DFT results

wurtzite aluminum nitride in P63mc, no. 186, Ge at the Al position complexed with a N-site vacancy, charge state -1, total spin 1/2, point group approx. Cs by r²SCAN on HSE06 geometries (remark: this charge is never the stable one) => net spin on all the Al atoms 0.60 electrons, net spin on all the Ge atoms 0.09 electrons, net spin on all the N atoms 0.31 electrons
alpha-Al2O3 in R-3c, Cl on O's site next to Hf on Al's site, charge +1, spin 1/2, about C1 symmetry by r²SCAN on HSE06 geometries => net spin on all the Al atoms 0.05 electrons, net spin on all the Cl atoms 0.07 electrons, net spin on all the Hf atoms 0.62 electrons, net spin on all the O atoms 0.26 electrons
diamond (carbon), substitutional Al dopant complexed with a C self-interstitial, charge state -2, total spin 1/2, point group approx. Cs by PBEsol on HSE06 geometries => net spin on all the Al atoms 0.00 electrons, net spin on all the C atoms 1.00 electrons
silicon-I, substitutional Al dopant complexed with a substitutional Te dopant, charge state 0, total spin 1/2, approximate point group C3v by HSE06 (remark: the cell is far too small for this state) => net spin on all the Al atoms 0.02 electrons, net spin on all the Si atoms 0.96 electrons, net spin on all the Te atoms 0.03 electrons
alpha-quartz germanium oxide, Al at the Ge position complexed with Hf at the Ge position, 0 charge state, S = 1/2, symmetry close to C1 by r²SCAN on HSE06 geometries (remark: HSE06, which gave the structure, may spread the hole too far) => net spin on all the Al atoms -0.01 electrons, net spin on all the Ge atoms -0.01 electrons, net spin on all the Hf atoms -0.01 electrons, net spin on all the O atoms 1.03 electrons
4H-silicon carbide, Al at the Si position complexed with F at the C position, polytype: 4H, defect charge: +1, total spin: 1/2, Si site: hexagonal, C site: quasi-cubic, approx. defect point group: Cs by r²SCAN on HSE06 geometries (remark: this charge is never the stable one) => net spin on all the Al atoms 0.02 electrons, net spin on all the C atoms 0.19 electrons, net spin on all the F atoms 0.12 electrons, net spin on all the Si atoms 0.67 electrons
anatase titania, Al at the Ti position complexed with N at the O position, charge state +1, total spin 1/2, point group approx. Cs by PBEsol on HSE06 geometries => net spin on all the Al atoms 0.00 electrons, net spin on all the N atoms 0.56 electrons, net spin on all the O atoms 0.37 electrons, net spin on all the Ti atoms 0.07 electrons